Simulation summary

HSE06 predicts that a sheet of C (remark: doubtful) has a WF of 4.27 eV.
WC gives a sheet of YLaTe<sub>6</sub> (in-plane ε<sub>xx</sub> = ε<sub>yy</sub> = +0.75%) a WF of 5.25 eV.
PBEsol gives a 2D form of HfSnTe4 a WF of 4.67 eV.
HSE06 predicts that a sheet of Au2Te2Se (remark: doubtful: this k-mesh is coarse for a metal) has a WF of 5.00 eV.
rev-vdW-DF2 predicts that a sheet of TaMoTe4 has a WF of 5.17 eV.
PBE gives a sheet of ordered Hf<sub>0.5</sub>Ti<sub>0.5</sub>Te<sub>3</sub> (remark: doubtful) a WF of 4.82 eV.
PBEsol gives a sheet of ordered NbS<sub>1.5</sub>Se<sub>0.5</sub> (constrained to the Mo<sub>2</sub>S<sub>3</sub>Se lattice) (remark: doubtful) a WF of 5.89 eV.
LDA gives a sheet of HfSnSSe3 a WF of 6.12 eV.